Simulation summary

Calculations on a surface O atom (bonded to H and 2 Al, and to Mg of the adsorbate; donating 2 H bonds to O; level with the adsorbate-free surface's top heavy atom; one of 3 alike) beside intact adsorbed MgCp2 on hydroxyl-terminated α-Al₂O₃(0001) at a bridging OH coverage of 15.3 nm⁻² (at a coverage of 0.73/nm²) with HSE06 ΔSCF on r²SCAN+rVV10 geometries (remark: its lab check passed, but had no case like this; partly dissociated, with a bond stretched by over 18%) yield a core-level O 1s binding energy (from the vacuum level of the adsorbate-free surface, calibrated to one measured line) of 535.75 eV and a core-level O 1s binding-energy shift (relative to the substrate's own line) of 1.59 eV.
Calculations on a surface O atom (bonded to 2 Hf, and to Si of the adsorbate; 0.1 Å above the adsorbate-free surface's top heavy atom) beside the adsorbed product of the step SiH2(NEt2)2 → SiH2(NEt2)* + NEt2* on clean monoclinic HfO₂(1̄11) surface (at a coverage of 0.76/nm²) with HSE06 ΔSCF on r²SCAN+rVV10 geometries (remark: its lab check passed, but had no case like this; the product may have lower forms) yield a core-level O 1s binding energy (from the vacuum level of the adsorbate-free surface, calibrated to one measured line) of 536.44 eV and a core-level O 1s binding-energy shift (relative to the substrate's own line) of 0.95 eV.
Calculations on an O atom (in C4H10BO2; bonded to B and C; one of 2 alike) of the adsorbed product of the step O-H* + B(OEt)3 → O-B(OEt)2* + EtOH on α-cristobalite SiO2(101) with 4.9 single silanols per nm² (coverage 0.61 per nm²) with r²SCAN ΔSCF on r²SCAN+rVV10 geometries (remark: its lab check passed, but had no case like this; the product may have lower forms) yield a core-level O 1s binding energy (from the vacuum level of the adsorbate-free surface, calibrated to one measured line) of 538.03 eV, a core-level O 1s binding-energy shift (relative to the substrate's own line) of 0.06 eV, an initial-state part of the O 1s shift (relative to the substrate's own line) of -0.10 eV and a final-state (screening) part of the O 1s shift (relative to the substrate's own line) of 0.16 eV.
With PBEsol ΔSCF on r²SCAN+rVV10 geometries, we obtain for a surface O atom (bonded to Ti, and to Zr of the adsorbate; 0.3 Å above the adsorbate-free surface's top heavy atom) beside the adsorbed product of the step O-H* + Zr(NMe2)4 → O-Zr(NMe2)3* + HNMe2 on hydroxylated anatase TiO2(001), with 4.7 terminal OH per nm² (coverage 0.78 per nm²) (remark: its lab check passed, but had no case like this; the real surface's full reconstruction is left out; the product may have lower forms) a core-level O 1s binding energy (from the vacuum level of the adsorbate-free surface, calibrated to one measured line) of 535.35 eV and a core-level O 1s binding-energy shift (relative to the substrate's own line) of -0.34 eV.
Calculations on a surface O atom (bonded to H and 2 Zn; accepting an H bond from O; 0.2 Å above the adsorbate-free surface's top heavy atom; one of 2 alike) beside intact adsorbed SiMe2(NMe2)2 on hydroxylated wurtzite ZnO(0001) (5.6 bridging OH/nm²) (at a coverage of 0.92/nm²) with r²SCAN ΔSCF on r²SCAN+rVV10 geometries (remark: its lab check passed, but had no case like this; the slab has an unscreened polarization field; the slab's own field lowers the top's lines by roughly 0.2 eV against the substrate's; a bond of the surface opens) yield a core-level O 1s binding energy (from the vacuum level of the adsorbate-free surface, calibrated to one measured line) of 534.36 eV, a core-level O 1s binding-energy shift (relative to the substrate's own line) of 1.08 eV and an initial-state part of the O 1s shift (relative to the substrate's own line) of 0.12 eV.